Computed values

## Fm-3m Cu(111) on Pnma SnS(100)
r²SCAN+rVV10 results
shortest distance across: 2.55 Å
interface dipole: 0.888 eV

## dimolybdenum nitride (001) (I4₁/amd)/barium chloride (100) (Pnma) junction
r²SCAN+rVV10 results
shortest distance across: 2.57 Å
interface dipole: 0.200 eV

## silver(110) (Fm3̄m)/calcium orthogermanate (100) (Pnma) junction
r²SCAN+rVV10 results
remark: this method failed a lab check: work of separation
work of separation: 0.828 J/m²

## orthorhombic cesium zirconate [Cmcm]
r²SCAN results
volume: 21.8 Å³/atom

## Ag(111) on Ga2O3(0001) (corundum structure)
r²SCAN+rVV10 results
spacing: 2.20 Å

## In0.9375Ga0.0625As/In0.6875Ga0.3125As on In0.75Al0.25As(001)
HSE06 + spin-orbit coupling results
electron barrier from the first layer into the second: 0.0393 eV
hole barrier from the first layer into the second: 0.0330 eV
computed first layer's gap: 0.333 eV
computed second layer's gap: 0.405 eV

## tungsten disulfide (0001) (P6₃/mmc)/tin telluride (100) (Fm3̄m) junction
r²SCAN+rVV10 results
work of separation: 0.361 J/m²
shortest distance across: 3.51 Å
interface dipole: 0.113 eV

## cadmium telluride (110) (F4̄3m)/AgScO₂(011̄2) (R3̄m) junction, fit 2
r²SCAN+rVV10 results
work of separation: 0.635 J/m²
shortest distance across: 2.36 Å
interface dipole: 0.728 eV

## monolayer MoTe2 on W(110)
r²SCAN+rVV10 with HSE06 band edges results
remark: this method failed a lab check: a barrier's change between two contacts, against spectra
electron barrier: 0.666 eV
hole barrier: 0.710 eV

## Fm-3m NaBr(100) on Fm-3m SnF3(100)
r²SCAN+rVV10 with HSE06 band edges results
valence offset (film less substrate): 0.937 eV
conduction offset (film less substrate): 2.30 eV

## In2Se3-tet/cadmium iodide heterobilayer
r²SCAN+rVV10 with HSE06 band edges results
remark: this method failed a lab check: barrier for holes
hole barrier from the lower sheet into the upper: -1.17 eV

## P-3m1 TiS2(0001) on F-43m GaAs(100)
r²SCAN+rVV10 results
work of separation: 0.439 J/m²
shortest distance across: 2.40 Å
interface dipole: 1.10 eV

## Fm-3m Pd(111) on R3m MoS2(0001)
r²SCAN+rVV10 results
remark: this method failed a lab check: work of separation
work of separation: 1.39 J/m²

## germanium(100) (Fd3̄m)/boron nitride (100) (F4̄3m) junction
r²SCAN+rVV10 results
shortest distance across: 1.85 Å

## F-43m GaSb(110) on R-3m BaTiF6(01-12)
r²SCAN+rVV10 with HSE06 band edges results
valence offset (film less substrate): 6.08 eV
conduction offset (film less substrate): 0.0549 eV

## Ca₂ZnN₂(001) (I4/mmm)/calcium sulfate (010) (Cmcm) junction
r²SCAN+rVV10 results
work of separation: 0.590 J/m²
shortest distance across: 2.42 Å
interface dipole: -0.790 eV

## ruthenium disulfide (100) (Pa3̄)/calcium sulfide (100) (Fm3̄m) interface
r²SCAN+rVV10 with HSE06 band edges results
valence offset (film less substrate): 0.648 eV
conduction offset (film less substrate): -0.999 eV

## InGaN₂(100) (Pmc2₁) [wurtzite (11-20)]/calcium metaniobate (100) (Pbcn) interface
r²SCAN+rVV10 with HSE06 band edges results
valence offset (film less substrate): 2.16 eV
conduction offset (film less substrate): -1.53 eV

## antimony trisulfide (100) (Pnma)/terbium oxytelluride (101) (I4/mmm) junction
r²SCAN+rVV10 results
work of separation: 0.447 J/m²
shortest distance across: 2.73 Å
interface dipole: 1.10 eV

## W₃Ta/alumina stack
r²SCAN with HSE06 band edges results
remark: a learned potential made the glass; doubtful
hole barrier: 4.34 eV

## Pm-3m TbHg(110) on R-3m Ge4As2Te7(0001)
r²SCAN+rVV10 results
shortest distance across: 2.96 Å
interface dipole: -0.567 eV

## Fm-3m Co2MnSi(110) on Pnma Sb2S3(100)
r²SCAN+rVV10 results
remark: this method failed a lab check: work of separation
work of separation: 1.96 J/m²

## Ca₃BN₃(110) (P4/mmm)/indium oxyfluoride (100) (Fddd) interface
r²SCAN+rVV10 with HSE06 band edges results
valence offset (film less substrate): 3.41 eV
conduction offset (film less substrate): 1.56 eV

## copper(111) (Fm3̄m) contact on lithium tantalate (112̄0) (R3c)
r²SCAN+rVV10 with HSE06 band edges results
remark: this method failed a lab check: a barrier's change between two metals on one substrate
electron barrier: 1.07 eV
hole barrier: 4.18 eV

## cadmium diarsenide (100) (I4₁22)/SiC₂N₄(111) (Pn3̄m) junction
r²SCAN+rVV10 results
shortest distance across: 2.13 Å

## silver zinc tin sulfide (001) (I4̄2m)/calcium zirconate (100) (Pnma) interface
r²SCAN+rVV10 with HSE06 band edges results
valence offset (film less substrate): 2.51 eV
conduction offset (film less substrate): -1.80 eV

## zinc aluminum selenide (001) (I4̄)/AlInN₂(100) (Pmc2₁) [wurtzite (11-20)] interface, fit 2
r²SCAN+rVV10 with HSE06 band edges results
valence offset (film less substrate): -0.337 eV
conduction offset (film less substrate): 0.376 eV

## Mo₀.₇₅W₀.₂₅S₂/tungsten diselenide heterobilayer
r²SCAN+rVV10 with HSE06 band edges results
electron barrier from the lower sheet into the upper: -0.557 eV

## niobium diarsenide (201̄) (C2/m)/hafnium germanate (001) (I4₁/a) junction
r²SCAN+rVV10 results
remark: this method failed a lab check: work of separation
work of separation: 0.768 J/m²

## beryllium(0001) (P6₃/mmc)/lanthanum aluminate (110) (Pm3̄m) junction, fit 2
r²SCAN+rVV10 results
shortest distance across: 1.59 Å
interface dipole: 2.29 eV

## TiAlN₂(001) (P4/mmm) [rock salt (100)]/vanadium nitride (100) (Fm3̄m) junction
r²SCAN+rVV10 results
work of separation: 3.62 J/m²
shortest distance across: 2.02 Å
contact potential: -2.17 eV

## In₀.₄₃₇₅Al₀.₂₅Ga₀.₃₁₂₅As₀.₈₇₅P₀.₁₂₅–In₀.₈₇₅Al₀.₁₂₅P heterointerface on In₀.₈₁₂₅Ga₀.₁₈₇₅As(110)
HSE06 + spin-orbit coupling results
electron barrier from the first layer into the second: 0.162 eV
hole barrier from the first layer into the second: 0.335 eV
computed first layer's gap: 0.682 eV
computed second layer's gap: 1.18 eV